DFT results

Si(100)-(2×1), with one Cl on each dimer atom, etch step (*Ge)2(*GeCl)SiCl + HCl(g) → (*Ge)2SiCl2 + *GeHCl (HCl breaking the Si-Ge dimer bond; Ge in place of three of the site's Si neighbours), 1.18 nm² cell by ωB97M-V//r2SCAN+rVV10 (remark: not checked against measurements) -> E_ads before reaction (negative = bound) -0.17 eV, E(product) − E(separated reactants) 0.01 eV
hydroxylated (101) surface of α-cristobalite SiO2, 4.9 OH nm⁻², all single silanols, reaction O-H* + SiMe3(OEt) → O-SiMe3* + EtOH (first ligand exchange), 1.63 nm² cell by HSE06-D3(BJ)//r2SCAN+rVV10 (remark: not checked against measurements) -> E_ads before reaction (negative = bound) -0.93 eV, energy change on going from the separated reactants to the separated products -0.56 eV, reaction energy from separated reactants to adsorbed products, before desorption -1.41 eV, desorption energy of the gas-phase product 0.86 eV